r2SCAN gives AuNNbTi2 [P4/mmm] a relative change in magnetic moment per unit volumetric strain, (dM/M)/(dV/V) of 2.08 and an incompressibility K of 202 GPa.

r2SCAN predicts that MgCu2-type BaRh2 has a relative change in magnetic moment per unit volumetric strain, (dM/M)/(dV/V) of 1.95 and an incompressibility K of 105 GPa.

r2SCAN predicts that Y4C2As [Cmcm] has a relative change in magnetic moment per unit volumetric strain, (dM/M)/(dV/V) of -0.22 and an incompressibility K of 97.3 GPa.

r2SCAN predicts that As2BaFeNi [I-4m2] has a relative change in magnetic moment per unit volumetric strain, (dM/M)/(dV/V) of 0.51 and an incompressibility K of 66.2 GPa.